Computed values

gas-phase ligand-exchange reaction SiHCl₃ + AlI₃ → SiHCl₂I + AlClI₂ / PBE0-D3(BJ)//ωB97X-D3(BJ) (remark: not checked against measurements) / enthalpy change from reactants to products at 298 K: 9.7 kJ/mol
amorphous In-Ga-Zn oxide (In:Ga:Zn = 1:1:4), Zn atom (bonded to 4 O at 1.91 to 2.00 Å), defect-free, quenched sample 2 / r2SCAN with semicore states (remark: such values missed their lab check; a learned potential made the glass) / QCC C_Q for Zn-67: -20.0 MHz